Within DFT-PBEsol, substitutional O on the N site in the TiN(111)/m-HfO₂(001)/TiN(111) metal–insulator–metal stack (0.8 Å from the electrode surface plane at interface 1, coordinated by 6 Ti, 6.3×10¹³ cm⁻²) (remark: one site in one model; the defect moves or rebonds away from this site; the oxide holds a little charge at the Fermi level; only its sign was checked against measurements) is found to have a shift of the electron barrier (positive if the effective work function rises) of 0.06 eV.